Computed values

In$_{2}$Ga$_{3}$O$_{6}$N (Pmma, no. 51)
functional: r²SCAN
crystal density: 6.58 g/cm^3
E$_{hull}$ (compound itself excluded from the hull): 18 meV atom⁻¹
E$_{coh}$ per atom: 4.66 eV atom⁻¹

Mg$_{2}$NbO$_{2}$F$_{3}$ (Pmn2$_{1}$, no. 31)
functional: r²SCAN
crystal density: 4.13 g/cm^3
E$_{hull}$ (compound itself excluded from the hull): 50 meV atom⁻¹
E$_{coh}$ per atom: 5.58 eV atom⁻¹

Bi5O5ICl4 (P4/ncc)
functional: r²SCAN+rVV10
crystal density: 7.15 g/cm^3
E$_{hull}$ (compound itself excluded from the hull): 26 meV atom⁻¹
E$_{coh}$ per atom: 3.64 eV atom⁻¹

K$_{2}$ReN$_{3}$ (Cmcm, no. 63)
functional: r²SCAN+rVV10
crystal density: 4.24 g/cm^3
E$_{hull}$ (compound itself excluded from the hull): 56 meV atom⁻¹
E$_{coh}$ per atom: 4.49 eV atom⁻¹

CuPt$_{2}$TiO$_{7}$ (P2/m, no. 10)
functional: r²SCAN+U
crystal density: 8.48 g/cm^3
electronic density of states at the Fermi level N(E$_{F}$): 0.075 per eV per atom

V$_{3}$Co$_{20}$B$_{6}$ (Fm$\bar{3}$m, no. 225)
functional: r²SCAN
crystal density: 8.30 g/cm^3
E$_{hull}$ (compound itself excluded from the hull): 66 meV atom⁻¹
E$_{coh}$ per atom: 5.21 eV atom⁻¹
electronic density of states at the Fermi level N(E$_{F}$): 0.79 per eV per atom

PtCu$_{4}$ (I4/m, no. 87)
functional: r²SCAN
crystal density: 12.13 g/cm^3
E$_{hull}$ (compound itself excluded from the hull): 19 meV atom⁻¹
E$_{coh}$ per atom: 4.36 eV atom⁻¹
electronic density of states at the Fermi level N(E$_{F}$): 0.31 per eV per atom

NdAg3As (Cmme, No. 67)
functional: BEEF-vdW
crystal density: 7.94 g/cm^3
electronic density of states at the Fermi level N(E$_{F}$): 0.32 per eV per atom

Si8Sb6As8Te9 (P312)
functional: rev-vdW-DF2
crystal density: 5.02 g/cm^3
E$_{hull}$ (compound itself excluded from the hull): 23 meV atom⁻¹

TmZr2 (P6/mmm)
functional: r²SCAN
crystal density: 7.82 g/cm^3
electronic density of states at the Fermi level N(E$_{F}$): 0.97 per eV per atom

YSc$_{2}$Se$_{3}$ (P$\bar{3}$m1, no. 164)
functional: PBEsol
crystal density: 5.55 g/cm^3
E$_{hull}$ (compound itself excluded from the hull): 31 meV atom⁻¹
electronic density of states at the Fermi level N(E$_{F}$): 0.55 per eV per atom

Cs2PbSi (I-4c2)
functional: r²SCAN
crystal density: 4.75 g/cm^3
E$_{hull}$ (compound itself excluded from the hull): 27 meV atom⁻¹
E$_{coh}$ per atom: 2.47 eV atom⁻¹